Simulation summary

* TeAsCl in P63mc, hexagonal, 2D form, 2L: r2SCAN+rVV10 (remark: doubtful) electron affinity 6.82 eV
* GaB2P3 (100) in Imm2, orthorhombic, film thickness 10.1 Å: N12 electron affinity 4.48 eV
* Ca4GeS5 (100) in I4, tetragonal, film thickness 8.9 Å: HLE16 electron affinity 2.35 eV
* Ga2GeSe (110) in I-42d, tetragonal, film thickness 8.1 Å: HSE electron affinity 3.73 eV
* FrZnBi intermetallic in P-6m2, hexagonal, (11-20) face, film thickness 9.4 Å: r²SCAN electron affinity 2.47 eV
* In4GaAsSb4 in Imm2, (010) surface, 9.0 Å film: GGA-PBEsol electron affinity 4.06 eV
* ordered In0.4Al0.6P0.8Sb0.2 (11-20) in R3m, rhombohedral, film thickness 8.2 Å: GGA-PBEsol electron affinity 4.22 eV
* ordered InSe0.75S0.25, neutral V(Se) defect (site 3 of 6) in a sheet, supercell of 32 atoms: r²SCAN (remark: doubtful) electron affinity 4.85 eV
* Ga6P5Sb (010) in Cm, monoclinic, film thickness 11.7 Å: HSE electron affinity 4.05 eV
* NaLiCuF6 in P312, (11-20) surface, 5.0 Å film: HSE03 (remark: doubtful: this k-mesh is coarse for a metal) electron affinity 6.52 eV
* Al5P3AsSb in R3m, (11-20) surface, 6.0 Å film: GGA-PBEsol electron affinity 5.00 eV
* ordered MoS1.4Se0.2Te0.4, 2D form: rMS-RPBEl (remark: doubtful) electron affinity 3.99 eV